According to r²SCAN on HSE06 geometries, Cr on Ga's site in zinc-blende GaAs (F-43m) (charge 0, spin 3/2, about C3v symmetry, nucleus: As with 3 Ga at 2.44 to 2.47 Å and 1 Cr at 2.46 Å, 2.46 Å from the atom with the most spin, mean of 3 alike) has an eQV_zz/h at the ⁷⁵As nucleus of -47.7 MHz and an atomic spin population (Voronoi partitioning) of -0.117 electrons.
At the hybrid DFT (HSE06) level, Ca on the Ga site next to As on the N site (Ca_Ga–As_N) in hexagonal GaN (charge 0, spin 1/2, about C3v symmetry, nucleus: As with 3 Ga at 2.28 Å and 1 Ca at 2.63 Å, part of the defect and with the most spin) shows an eQV_zz/h at the ⁷⁵As nucleus of 239 MHz, an asymmetry parameter of the electric-field-gradient (EFG) tensor of 0.00, an atomic spin population (Voronoi partitioning) of 0.606 electrons, a N_s↑ − N_s↓ in the atom's PAW sphere of 0.006 electrons, a site-projected net spin of p character (PAW sphere) of 0.345 electrons and an integrated d spin density inside the atomic PAW sphere of 0.001 electrons.